{"compound": "VMoGeSi3", "space_group": "Amm2", "method": "LDA (VWN)", "density of states within about 0.2 eV of the Fermi energy [states/eV per atom]": 0.373}
{"compound": "LaNi2P2", "space_group": "I4/mmm", "system": "ε_[110] = +2%, uniaxial", "method": "GGA-PBEsol", "density of states within about 0.2 eV of the Fermi energy [states/eV per atom]": 0.389}
{"compound": "W2Co2CuAl3", "space_group": "Pmmm", "system": "-1.5% biaxial strain in the (100) plane", "method": "vdW-DF-cx", "density of states within about 0.2 eV of the Fermi energy [states/eV per atom]": 0.743}
{"compound": "PdNb2Te6", "system": "atomically thin sheet", "method": "r2SCAN meta-GGA", "density of states within about 0.2 eV of the Fermi energy [states/eV per atom]": 0.250}
{"compound": "LaYTi2O6", "space_group": "P4/mmm", "method": "RPBE", "density of states within about 0.2 eV of the Fermi energy [states/eV per atom]": 0.407}
{"compound": "Ba2RuTaO6", "space_group": "P4/mmm", "system": "+2% biaxial strain in the (001) plane", "method": "GGA-PBE", "density of states within about 0.2 eV of the Fermi energy [states/eV per atom]": 0.287, "spin polarisation near the Fermi level [%]": -46.69, "maximum site-projected spin moment [Bohr magnetons]": 0.914, "strain energy per atom [meV atom⁻¹]": 11.03, "average of the two in-plane principal stresses (tension taken as positive) [GPa]": 6.554}
{"compound": "Cu2PbPAs", "space_group": "P4mm", "system": "at a pressure of 8 GPa", "method": "GGA-PBE", "density of states within about 0.2 eV of the Fermi energy [states/eV per atom]": 0.329}
{"compound": "Hg3Sb2", "space_group": "Pn-3m", "method": "GGA-PBE", "remark": "doubtful", "density of states within about 0.2 eV of the Fermi energy [states/eV per atom]": 0.459}